Crystal & Symmetry & Theory & Atomic volume [Å³ per atom] \\
\hline
MgNbFeAl & F-43m & N12 & 14 \\
InB4PSb4 & I-4 & SCAN+rVV10 & 19 \\
intermetallic FeRh2Al4 & I4/mmm & MACE-MPA-0 (machine-learned potential) & 14 \\
gold gallium selenide (AuGaSe2) & R-3m & PET-OMAD-S (machine-learned potential) & 23 \\